Compound & Symmetry & System & Method & Remark & Result \\
\hline
amorphous oxide of Ga and Zn in the atomic ratio 5:1 & - & O atom (bonded to 3 Ga; 3.07 Å from the defect) at interstitial H (charge -1; as H on metal; nearest metals Ga at 1.5 Å, Ga at 2.0 Å, Ga at 3.2 Å, Zn at 3.3 Å and Ga at 3.6 Å) & LAK on r2SCAN geometries & such values missed their lab check; a learned potential made the glass; usually not the lowest form at this charge; includes a lasting rearrangement of the glass & electric quadrupole coupling constant C_Q of the O-17 nucleus 3.96 MHz \\
bare Si(100) in the p(2×2) buckled-dimer reconstruction & - & Cl atom (bonded to Zr, and to Si of the surface; one of 2 alike) of intact adsorbed ZrCl4, 0.85 nm⁻² coverage & r2SCAN on r2SCAN+rVV10 geometries & partly dissociated, with a bond stretched by over 18%; at best metastable, as a reacted form is lower & ground-state Bader charge of Cl -0.74 e; final-state partial charge on Cl from Bader analysis, including the charge of the core hole -0.06 e; ΔN_Bader of the adsorbate (core-hole state minus ground state, overestimates charge transfer) 0.26; initial-state ΔBE(Cl 2p3/2) range across like atoms (max − min) 0.05 eV \\
silicon carbide & P6_3mc & 4H structure, tensile strain applied along [2-1-10], other strain components free to relax & DFT-PBEsol & - & true stress σ at a tensile strain of 1% 4.54 GPa; true stress σ at a tensile strain of 2.5% 10.9 GPa; true stress σ at a tensile strain of 5% 20.5 GPa; true stress σ at a tensile strain of 7.5% 28.7 GPa; true stress σ at a tensile strain of 10% 35.8 GPa; true stress σ at a tensile strain of 12.5% 41.6 GPa \\
a free-standing (100) film of 6 cation layers cut from monoclinic (P21/c) HfO2 & - & at +3% biaxial strain, bare & r2SCAN+rVV10 & not checked against measurements & effective coordination number in cation layer 1 from the surface, averaged over both faces 4.9; effective coordination number in cation layer 2 from the surface, averaged over both faces 6.5; effective coordination number in cation layer 3 from the surface, averaged over both faces 6.6 \\
non-crystalline Si3N4 with 4.3 surface NH2 and 4.3 surface NH per square nanometer & - & Mo(CO)6 adsorbed on a full inhibitor layer of HCOOH (bound by HCOOH + NH2* → CHO2* + NH3; 4.3 per nm²), less one molecule per cell,, in-plane cell area 1.16 nm² & r2SCAN+rVV10 & one patch of a glass that a learned potential made; the slab has a lower form & shortest distance from the molecule's O to the surface's H 2.30 Å; height of the precursor Mo atom above the topmost heavy atom of the undisturbed layer 2.1 Å; Bader net charge of the adsorbate -0.02 e \\
Si dangling bond (backed by two Si and one Ge) with added Cl near the interface of HfO2/SiO2 on Si0.75Ge0.25(001) strained to Si & - & 0.5 Å into Si0.75Ge0.25 from interface 1 (top (001) face of Si0.75Ge0.25, in contact with SiO2) & DFT (r2SCAN) & one site in one model; shallow levels aren't counted; a lower structure may be missing & charge state stable throughout the band gap of Si0.75Ge0.25 0.00 e \\
dissociation of adsorbed CH3C(CH2)CHC(CH2)CH2 into adsorbed CH3C(CH)CHC(CH2)CH2 and H on Ru(10-15) & - & - & r2SCAN+rVV10//rev-vdW-DF2 & not checked against measurements & ΔE_rxn (species adsorbed separately) 0.15 eV \\
thiospinel CuIr2S4 & - & after r2SCAN structural relaxation & LAK & - & Sharvin conductance per unit area through the (001) plane 0.304 ×10¹⁵ S/m²; Sharvin conductance per unit area through the (110) plane 0.312 ×10¹⁵ S/m²; Sharvin conductance per unit area through the (111) plane 0.302 ×10¹⁵ S/m² \\
a-SiO2 (4.1 OH/nm²) & - & surface O atom (bonded to Si, and to Si of the adsorbate; 0.4 Å below the adsorbate-free surface's top heavy atom) beside the adsorbed product of the step O-SiMe2(NMe2)* + H2O → O-SiMe2(OH)* + HNMe2 (earlier: SiMe2(NMe2)2 binds at O-H and loses NMe2 as HNMe2), 0.69 nm⁻² coverage & r2SCAN+rVV10 & one small patch, and a learned potential made the glass; the surface is metastable, as it has a lower form; the product may have lower forms & O-Si bond distance 1.60 Å; O(surface)-Si(adsorbate) bond distance 1.64 Å \\
wurtzite AlN & P63mc & Si on Al's site next to a vacancy of N, in its lowest form at each charge & DFT (r2SCAN) & not checked against measurements & charge-state +1 relaxation volume, Fermi level pinned to the valence band edge -2.2 Å3; relaxation volume for q = +1, EF at the CBM 4.5 Å3; biaxial strain coefficient of the formation energy ((001) plane, tensile strain positive) in charge state +1, Fermi energy at the valence-band maximum 117 meV/%; rate of change of the formation energy with uniaxial-stress tensile strain along [100], q = +1, Fermi energy at the valence band edge, lowest value over orientations 13 meV/%; strain coefficient of the formation energy (tension positive) for uniaxial loading along [100] with free lateral relaxation, most positive over orientations, charge +1, Fermi level at EV 98 meV/% \\
gallium arsenide & - & Ti interstitial (Ti_i) & DD-RSH-CAM & a lower state may be missing; this method missed its lab check on levels & emission bandwidth at room temperature for electron capture by a center of charge +2 0.18 eV \\
thermal ALD of RhAl on Al/Rh-terminated RhAl(110) from [RhCl(CO)2]2, then AlH3(N(CH3)3) & - & doses: 10 Pa for 2 s then 100 Pa for 10 s, with 5 s purges & a mean-field microkinetic model on r2SCAN+rVV10//rev-vdW-DF2 (worse than guessing on published processes) & this model missed its lab check; growth from the precursor alone may be false; the model has no sink for the precursor's carbon, so any that stays limits growth; growth, off the film's composition, with solid C favoured; the amount may depend on the film's assumed reach; the co-reactant alone keeps depositing its own metal & net Al GPC at 200 °C 46 atoms/nm²; net Rh GPC at 200 °C 23 atoms/nm² \\
the gas-phase dissociation Sb(iPr)Cl2⁻ → SbCl2⁻ + iPr & - & - & ωB97M-V//ωB97X-D3(BJ) & not checked against measurements; a ground state's spin is unsure & E_diss at 0 K 1.98 eV \\
gas-phase dissociative ionization e⁻ + InMe → In⁺ + CH3 + 2 e⁻ & - & - & r2SCAN-D4//ωB97X-D3(BJ) & not checked against measurements & thermodynamic threshold energy at 0 K 7.93 eV \\
electron-impact ion-pair formation from gas-phase AlBr2I giving AlBrI⁺ and Br⁻ & - & - & PBE0-D3(BJ)//ωB97X-D3(BJ) & not checked against measurements & thermodynamic threshold energy at 0 K 8.24 eV \\
zinc- and tungsten-codoped wurtzite GaN, with 12.5% and 4.17% of cation sites occupied, respectively & - & σ = 0, monodomain, single SQS configuration, Ga40Zn6W2N48 & DFT (r2SCAN) & not checked against measurements & piezoelectric tensor element e33 0.70 C/m2; piezoelectric tensor element e31 -0.38 C/m2; piezoelectric tensor element e15 -0.22 C/m2; effective piezoelectric stress coefficient e31,f of a clamped film -0.57 C/m2 \\